Simulation summary

At the vdW-DF-cx level, the (11-20) surface of Co2NiCu3 [P3m1] (3.7 Å film) shows a total magnetic moment per atom of 0.7 Bohr magnetons per atom.